Computed values

| compound | space group | theory | remark | magnetic moment per atom [μB per atom] |
|---|---|---|---|---|
| GdLiTe2 | P3m1 | r2SCAN | the magnetic order is undecided | 1.75 |
| Sn3Cd6Ba2 | P-62m | r2SCAN | - | 0.00 |
| Co3Fe | Pm-3m | r2SCAN | - | 2.04 |
| orthorhombic indium molybdate | - | PBE0 | - | 0.00 |
| Ta2Ni2Mg2O9 | P-3c1 | r2SCAN+U | - | 0.00 |
| SmK3Sb2O6 | P-3m1 | r2SCANh | 4f moments left out | 0.00 |
| Ca2Ta2O7 (calcium pyrotantalate) | C2/m | r2SCAN | - | 0.00 |
| Sc5Sb3 | P63/mcm | r2SCAN | the magnetic order is undecided | 0.17 |